Crystal, Case, Functional, Remark, C_Q(¹¹⁵In) [MHz], Electric-field-gradient (EFG) asymmetry η
low-density amorphous InGaZnO4 (5.24 g/cm³), "In atom (bonded to 5 O; 2.66 Å from the defect) at interstitial H (charge +1; as a hydroxyl; nearest metals Zn at 2.4 Å, In at 2.5 Å, In at 2.7 Å, In at 2.7 Å and Zn at 3.6 Å)", r²SCAN, "such values missed their lab check, which had only other elements; a learned potential made the glass", -143, 0.88